{"compound": "clean (0001) surface of cobalt", "system": "N atom (bonded to 2 C and Si; one of 3 alike) of intact adsorbed SiH(NMe2)3, surface coverage 1.19 nm⁻²", "method": "r2SCAN ΔSCF on r2SCAN+rVV10 geometries", "remark": "not checked against measurements; at best metastable, as a reacted form is lower", "initial-state part of the N 1s shift (relative to N bonded to 2 C and Si in gaseous SiH(NMe2)3, after adding the adsorbate-free surface's work function) [eV]": 1.86}
{"compound": "pristine (0001) facet of hexagonal-phase La2O3", "system": "N atom (bonded to 2 C, and to La of the surface) of intact adsorbed pyridine, surface coverage 0.83 nm⁻²", "method": "r2SCAN ΔSCF on r2SCAN+rVV10 geometries", "remark": "not checked against measurements", "initial-state part of the N 1s shift (relative to N bonded to 2 C in gaseous pyridine) [eV]": 1.11}